zirconium titanium nitride Zr5Ti3N8 [P2/m], neutral V_Ti center (site 3 of 3), 32 atoms per supercell
functional: HSE06
density of electronic states g(E) within roughly 0.4 eV on either side of the Fermi level: 0.263 states/eV per atom

scandium zirconium phosphide ScZrP2 [P4/mmm], Sb_P center (next to 2 Sc and 4 Zr), substitution level 1/16
functional: HISS
density of electronic states g(E) within roughly 0.4 eV on either side of the Fermi level: 0.246 states/eV per atom

Co3Ag3Cu2 intermetallic [R3m], Mn_Cu center (next to 6 Co and 6 Cu), 25% Mn substitution
functional: PBEsol
density of electronic states g(E) within roughly 0.4 eV on either side of the Fermi level: 0.768 states/eV per atom
spin polarisation in the vicinity of the Fermi level: -36.94 %
total spin magnetic moment of the cell: 11.8 Bohr magnetons
max. atomic spin moment m_s: 2.175 Bohr magnetons

Pd8InSn2 [Immm], neutral Pd vacancy (next to 1 In, 7 Pd and 3 Sn), 33-atom cell
functional: r²SCAN
density of electronic states g(E) within roughly 0.4 eV on either side of the Fermi level: 0.332 states/eV per atom

tantalum niobium titanium carbide Ta3Nb2TiC6 [P1]
functional: BEEF-vdW
density of electronic states g(E) within roughly 0.4 eV on either side of the Fermi level: 0.337 states/eV per atom

C2 N4 Nb1 Ti5 [P3m1], neutral V_N center (site 1 of 4), 48 atoms per supercell
functional: HSE06
density of electronic states g(E) within roughly 0.4 eV on either side of the Fermi level: 0.271 states/eV per atom

NbRh2Al3 intermetallic [P4/mmm], Zn_Al center (8-fold site), substitution level 1/12
functional: PBEsol
density of electronic states g(E) within roughly 0.4 eV on either side of the Fermi level: 0.344 states/eV per atom

Mg2ZrPt3 intermetallic [P4/mmm], Hf_Zr center, substitution level 1/4
functional: mBEEF
density of electronic states g(E) within roughly 0.4 eV on either side of the Fermi level: 0.469 states/eV per atom

Pt3NiCuAl7 intermetallic [Amm2], neutral V_Al center (site 3 of 5), 24 atoms per supercell
functional: r²SCAN
density of electronic states g(E) within roughly 0.4 eV on either side of the Fermi level: 0.488 states/eV per atom

lutetium aluminum gallium carbide Lu4AlGa3C4 [Cm]
functional: r2SCAN+SOC
density of electronic states g(E) within roughly 0.4 eV on either side of the Fermi level: 0.114 states/eV per atom

fluorite-type CoSi2 [Fm-3m], Ge substituting for Co, 1 in 8
functional: r²SCAN
density of electronic states g(E) within roughly 0.4 eV on either side of the Fermi level: 0.203 states/eV per atom

NbPt3 intermetallic [Pmmn], Au_Pt center (site 2 of 2), substitution level 1/24
functional: TM
density of electronic states g(E) within roughly 0.4 eV on either side of the Fermi level: 0.580 states/eV per atom

CaPtIn5 intermetallic [P4/mmm], Ag_In center (11-fold site), substitution level 1/20
functional: r²SCAN
density of electronic states g(E) within roughly 0.4 eV on either side of the Fermi level: 0.314 states/eV per atom

MgScRhPt intermetallic [F-43m]
functional: PBEsol
remark: doubtful
density of electronic states g(E) within roughly 0.4 eV on either side of the Fermi level: 0.391 states/eV per atom

NbW2Cu2Al4 intermetallic [C2/m]
functional: PBEsol
density of electronic states g(E) within roughly 0.4 eV on either side of the Fermi level: 0.683 states/eV per atom

zirconium lead oxide Zr5Pb3O [P6_3/mcm], neutral V_Zr center (17-fold site), 36 atoms per supercell
functional: WC
density of electronic states g(E) within roughly 0.4 eV on either side of the Fermi level: 0.560 states/eV per atom